Simulation summary

HISS run on ordered Ta₀.₁Nb₀.₉ (101) (space group P4/mmm, No. 123), 12.8 Å film (remark: doubtful: it includes the strain energy of another functional's geometry) finished: γ_surf = 2.52 J/m2
PET-OMAD-S (machine-learned potential) run on BiScSe (110) (space group P4/nmm, No. 129), 8.1 Å film finished: γ_surf = 0.48 J/m2
HISS run on GaLa₅Se₄ (100) (space group I4/m, No. 87), 19.2 Å film (remark: doubtful: it includes the strain energy of another functional's geometry) finished: γ_surf = 0.88 J/m2
PBEsol run on PbN₃Br (010) (space group Pnma, No. 62), 8.4 Å film finished: γ_surf = 0.15 J/m2
PBEsol+D3 run on In₂Ag₃Au₄ (100) (space group C2/m, No. 12), 8.8 Å film (remark: doubtful: it includes the strain energy of another functional's geometry) finished: γ_surf = 1.57 J/m2
HSE06 run on Sc4TiN4 (space group I4/m), (100) surface, 7.0 Å film (remark: doubtful: it includes the strain energy of another functional's geometry) finished: γ_surf = 1.91 J/m2
MS1 run on InRh₃Mg₂ (101) (space group P4/mmm, No. 123), 11.9 Å film (remark: doubtful: it includes the strain energy of another functional's geometry) finished: γ_surf = 1.88 J/m2
r2SCAN+D3(BJ)-ATM run on Al₅CuY₃ (101̄0) (space group P6̄2m, No. 189), 18.1 Å film finished: γ_surf = 1.50 J/m2
PET-OMat-S (machine-learned potential) run on Ag2Cu4Al (space group R3m), (11-20) surface, 5.5 Å film finished: γ_surf = 1.10 J/m2
LDA run on ZnMn₂V (110) (space group P4/mmm, No. 123), 6.2 Å film (remark: doubtful: it includes the strain energy of another functional's geometry) finished: γ_surf = 3.01 J/m2
PBEsol run on KHgSe (space group C2/m), (001) surface, 7.2 Å film finished: γ_surf = 0.15 J/m2
r2SCAN+SOC run on OsRuTe₄ (110) (space group P2/m, No. 10), 9.6 Å film (remark: doubtful: it includes the strain energy of another functional's geometry) finished: γ_surf = 0.83 J/m2
HSE06 run on Cu₂SiS₃ (100) (space group Cmc2₁, No. 36), 5.4 Å film finished: γ_surf = 0.20 J/m2
PET-OMat-S (machine-learned potential) run on HfCa₂O₄ (100) (space group Pbam, No. 55), 11.4 Å film finished: γ_surf = 1.31 J/m2
HSE06 run on In₂Pd₇Ba₃ (100) (space group C2/m, No. 12), 9.4 Å film (remark: doubtful: it includes the strain energy of another functional's geometry) finished: γ_surf = 0.81 J/m2
r2SCAN run on GaPt₂Fe (100) (space group I4/mmm, No. 139), 5.8 Å film (remark: doubtful: the run may have ended in a false, metastable or unconverged electronic or spin state) finished: γ_surf = 1.81 J/m2
HISS run on Mn₃Hf₂Ge (101̄0) (space group P6₃/mmc, No. 194), 8.5 Å film (remark: doubtful: it includes the strain energy of another functional's geometry) finished: γ_surf = 1.81 J/m2
PBEsol run on PdNbSi (010) (space group Pnma, No. 62), 5.6 Å film finished: γ_surf = 2.59 J/m2
HSE12s run on MgBa (110) (space group P4/mmm, No. 123), 12.2 Å film (remark: doubtful: it includes the strain energy of another functional's geometry) finished: γ_surf = 0.42 J/m2
r2SCAN run on Sn₂Pb₃S₂Se₃ (112̄0) (space group R3m, No. 160), 8.4 Å film (remark: doubtful: the cells may differ in a second way, such as a distortion that only some of them made, so their differences needn't come from the stated change) finished: γ_surf = 0.20 J/m2
MACE-MPA-0 (machine-learned potential) run on Ag₃O₄ (010) (space group P2₁/c, No. 14), 9.2 Å film finished: γ_surf = 0.74 J/m2
optB88-vdW run on Rb₅H₃Cl₂ (100) (space group C2/m, No. 12), 6.2 Å film (remark: doubtful: it includes the strain energy of another functional's geometry) finished: γ_surf = 0.42 J/m2
r2SCAN run on TlSbO₄ (100) (space group Cmmm, No. 65), 10.3 Å film finished: γ_surf = 1.88 J/m2
PBEsol run on AgPdO₂ (100) (space group C2/m, No. 12), 17.2 Å film finished: γ_surf = 1.01 J/m2